Simulation summary

crystal & space group & theory & result \\
\hline
tetragonal Ag1 Al4 Cu2 & I4/mmm & DFT (LDA) & volume 14.9 Å³ per atom \\
orthorhombic ordered Mg0.75Hg0.25S0.75Te0.25 & Pmm2 & DFT-r2SCAN & lowest optical phonon at the zone centre (negative if imaginary) 21.06 cm⁻¹ \\
NaCl-type SnSb & - & optB86b-vdW & density of states within about 0.2 eV of the Fermi level 0.462 states/eV per atom; mean Fermi velocity 13.24 10⁵ m/s \\
orthorhombic Al1 Ga1 Ta1 Ti1 & Pmmm & rMS-RPBEl & density of states within about 0.2 eV of the Fermi level 0.550 states/eV per atom; mean Fermi velocity 5.153 10⁵ m/s \\